Computed values

| formula | functional | remark | result |
|---|---|---|---|
| the gas-phase reaction [Ba(OiPr)2]2 → 2 Ba(OiPr)2 | PBE0-D3(BJ) | not checked against measurements | ΔH_298K of dissociation 203.5 kJ mol⁻¹; reaction entropy ΔS<sub>r</sub> (298 K, 1 bar) 231 J/(mol K) |
| gas-phase reaction [ZrF4]2 → 2 ZrF4 | r2SCAN-D4//PBE0-D3(BJ) | not checked against measurements | ΔH_298K of dissociation 94.9 kJ mol⁻¹ |
| gas-phase reaction [Zn(iPr)2]2 → 2 Zn(iPr)2 | ωB97M(2)//PBE0-D3(BJ) | not checked against measurements; the dimer is a loose pair | ΔH_298K of dissociation 33.4 kJ mol⁻¹ |
| gas-phase reaction [Sc(OiPr)3]2 → 2 Sc(OiPr)3 | r2SCAN-D4//PBE0-D3(BJ) | not checked against measurements | ΔH_298K of dissociation 274.2 kJ mol⁻¹ |
| gas-phase reaction [NiBr2]2 → 2 NiBr2 | r2SCAN-D4//PBE0-D3(BJ) | not checked against measurements; a ground state's spin is unsure | ΔH_298K of dissociation 126.1 kJ mol⁻¹ |
| gas-phase reaction [PbCl2]2 → 2 PbCl2 | ωB97M-V//PBE0-D3(BJ) | not checked against measurements | ΔH_298K of dissociation 128.8 kJ mol⁻¹; Δ<sub>r</sub>G (298 K, 1 bar) 78 kJ mol⁻¹; Δ<sub>r</sub>G (500 K, 1 bar) 41 kJ mol⁻¹; Δ<sub>r</sub>G (700 K, 1 bar) 4 kJ mol⁻¹ |
| gas-phase reaction [InCl2(NMe2)]2 → 2 InCl2(NMe2) | ωB97M(2)//PBE0-D3(BJ) | not checked against measurements | ΔH_298K of dissociation 257.1 kJ mol⁻¹ |
| gas-phase reaction Ta2Br10 → 2 TaBr5 | r2SCAN+rVV10//PBE0-D3(BJ) | not checked against measurements | dissociation enthalpy (T = 298 K) 54.1 kJ mol⁻¹ |
| the gas-phase reaction [La(OMe)3]2 → 2 La(OMe)3 | CCSD(T)//PBE0-D3(BJ) | not checked against measurements | ΔH_298K of dissociation 220.1 kJ mol⁻¹ |
| gas-phase reaction [Ir(CO)4]2 → 2 Ir(CO)4 | PBE0-D3(BJ) | not checked against measurements; the dimer is a loose pair | ΔH_298K of dissociation 180.0 kJ mol⁻¹; reaction entropy ΔS<sub>r</sub> (298 K, 1 bar) 195 J/(mol K) |
| gas-phase reaction [Ga(OtBu)3]2 → 2 Ga(OtBu)3 | ωB97M-V//PBE0-D3(BJ) | not checked against measurements | ΔH_298K of dissociation 211.8 kJ mol⁻¹; Δ<sub>r</sub>G (298 K, 1 bar) 145 kJ mol⁻¹; Δ<sub>r</sub>G (500 K, 1 bar) 100 kJ mol⁻¹; Δ<sub>r</sub>G (700 K, 1 bar) 56 kJ mol⁻¹ |
| gas-phase reaction [Ag(NEtMe)]2 → 2 Ag(NEtMe) | CCSD(T)//PBE0-D3(BJ) | not checked against measurements | ΔH_298K of dissociation 207.4 kJ mol⁻¹ |
| gas-phase reaction [Mo(OMe)5]2 → 2 Mo(OMe)5 | r2SCAN-D4//PBE0-D3(BJ) | not checked against measurements; a ground state's spin is unsure | ΔH_298K of dissociation 133.2 kJ mol⁻¹ |
| the gas-phase reaction [ZnCl2]2 → 2 ZnCl2 | r2SCAN-D4//PBE0-D3(BJ) | not checked against measurements | ΔH_298K of dissociation 90.2 kJ mol⁻¹ |
| gas-phase reaction [Ca(OtBu)2]2 → 2 Ca(OtBu)2 | ωB97M(2)//PBE0-D3(BJ) | not checked against measurements | ΔH_298K of dissociation 260.0 kJ mol⁻¹ |
| gas-phase reaction [VMe4]2 → 2 VMe4 | r2SCAN-D4//PBE0-D3(BJ) | not checked against measurements; a ground state's spin is unsure; the dimer is a loose pair | ΔH_298K of dissociation 5.1 kJ mol⁻¹ |
| gas-phase reaction Nb2Cl10 → 2 NbCl5 | RPBE//PBE0-D3(BJ) | not checked against measurements | dissociation enthalpy (T = 298 K) -34.0 kJ mol⁻¹ |
| gas-phase reaction Hf2I8 → 2 HfI4 | PBE0-D3(BJ) | not checked against measurements | dissociation enthalpy (T = 298 K) 34.1 kJ mol⁻¹; reaction entropy ΔS at T = 298 K and p = 1 bar 166 J/(mol K) |
| gas-phase reaction [BaH2]2 → 2 BaH2 | CCSD(T)//PBE0-D3(BJ) | not checked against measurements | ΔH_298K of dissociation 231.4 kJ mol⁻¹ |
| gas-phase reaction [CuF]2 → 2 CuF | r2SCAN-D4//PBE0-D3(BJ) | not checked against measurements | ΔH_298K of dissociation 210.4 kJ mol⁻¹ |
| the gas-phase reaction [AlH2(NEt2)]2 → 2 AlH2(NEt2) | r2SCAN-D4//PBE0-D3(BJ) | not checked against measurements | ΔH_298K of dissociation 235.3 kJ mol⁻¹ |
| gas-phase reaction [Al(NEt2)3]2 → 2 Al(NEt2)3 | PBE0-D3(BJ) | not checked against measurements | ΔH_298K of dissociation 189.4 kJ mol⁻¹; reaction entropy ΔS<sub>r</sub> (298 K, 1 bar) 277 J/(mol K) |
| gas-phase reaction [FeCl2]2 → 2 FeCl2 | ωB97M-V//PBE0-D3(BJ) | spin-contaminated; a ground state's spin is unsure | ΔH_298K of dissociation 142.3 kJ mol⁻¹; Δ<sub>r</sub>G (298 K, 1 bar) 93 kJ mol⁻¹; Δ<sub>r</sub>G (500 K, 1 bar) 58 kJ mol⁻¹; Δ<sub>r</sub>G (700 K, 1 bar) 23 kJ mol⁻¹ |
| gas-phase reaction Hf2F8 → 2 HfF4 | ωB97M-V//PBE0-D3(BJ) | not checked against measurements | dissociation enthalpy (T = 298 K) 100.7 kJ mol⁻¹ |
| gas-phase reaction [La(NHtBu)3]2 → 2 La(NHtBu)3 | PBE0-D3(BJ) | not checked against measurements | ΔH_298K of dissociation 212.8 kJ mol⁻¹; reaction entropy ΔS<sub>r</sub> (298 K, 1 bar) 198 J/(mol K) |
| gas-phase reaction [Lu(OEt)3]2 → 2 Lu(OEt)3 | ωB97M(2)//PBE0-D3(BJ) | not checked against measurements | ΔH_298K of dissociation 306.9 kJ mol⁻¹ |
| gas-phase reaction Ru2O2F8 → 2 RuOF4 | RPBE//PBE0-D3(BJ) | not checked against measurements | dissociation enthalpy (T = 298 K) -9.9 kJ mol⁻¹ |
| gas-phase reaction [ZrI4]2 → 2 ZrI4 | CCSD(T)//PBE0-D3(BJ) | not checked against measurements | ΔH_298K of dissociation 43.0 kJ mol⁻¹ |
| the gas-phase reaction [NbEt5]2 → 2 NbEt5 | ωB97M(2)//PBE0-D3(BJ) | not checked against measurements; the dimer is a loose pair | ΔH_298K of dissociation 22.8 kJ mol⁻¹ |
| the gas-phase reaction [Ba(OtBu)2]2 → 2 Ba(OtBu)2 | r2SCAN-D4//PBE0-D3(BJ) | not checked against measurements | ΔH_298K of dissociation 212.5 kJ mol⁻¹ |
| gas-phase reaction Ru2F10 → 2 RuF5 | PBE0-D3(BJ) | not checked against measurements; a ground state's spin is unsure | dissociation enthalpy (T = 298 K) 175.0 kJ mol⁻¹; reaction entropy ΔS at T = 298 K and p = 1 bar 222 J/(mol K) |
| gas-phase reaction [BaI2]2 → 2 BaI2 | PBE0-D3(BJ) | not checked against measurements | ΔH_298K of dissociation 210.8 kJ mol⁻¹; reaction entropy ΔS<sub>r</sub> (298 K, 1 bar) 191 J/(mol K) |